Calculated properties

Crystal & Theory & Remark & log10 of the upper-bound bimolecular rate constant in cm³/(molecule·s) at 100 °C (high-pressure limit) & log10 of the upper-bound bimolecular rate constant in cm³/(molecule·s) at 200 °C (high-pressure limit) & log10 of the upper-bound bimolecular rate constant in cm³/(molecule·s) at 300 °C (high-pressure limit) & log10 of the upper-bound bimolecular rate constant in cm³/(molecule·s) at 400 °C (high-pressure limit) \\
\hline
vapor-phase conversion of TiH$_2$F$_2$ and BH$_3$ into TiH$_3$F and BH$_2$F by exchange of ligands & collision-limit rate theory on r²SCAN-D4//ωB97X-D3(BJ) & not checked against measurements; no saddle was found, and the real rate may be far lower; the pair may be trapped as a complex & -21.8 & -19.0 & -17.2 & -15.9 \\